Calculated properties

Within r²SCAN+U, Fe(BF4)F [C2/c] is found to have a net spin moment of 0.00 μB/atom.